* Mn3Re3Cd2Ge4 (Cmmm): r2SCAN meta-GGA mean interatomic distance between rhenium and its 10 nearest neighbouring atoms 2.684 Å